Simulation summary

With harmonic transition-state theory on rev-vdW-DF2, we obtain for CH3OH* → CH2OH* + H* on Ru(0001) already carrying 5.9 × 10¹⁴ CH3/cm² (lateral cell area: 1.02 nm²) (remark: this method missed its lab check on clean surfaces' barriers; any barrier to entering the layer is left out) a log10 of the reactive sticking probability at 300 °C, assuming no blocking by the layer of -6.0.
With harmonic transition-state theory on RPBE//rev-vdW-DF2, we obtain for H2O* → OH* + H* on Mo(321) already carrying 3.6 × 10¹⁴ N(CH3)2/cm² (lateral cell area: 1.11 nm²) (remark: any barrier to entering the layer is left out) a log10 of the reactive sticking probability at 300 °C, assuming no blocking by the layer of -6.5.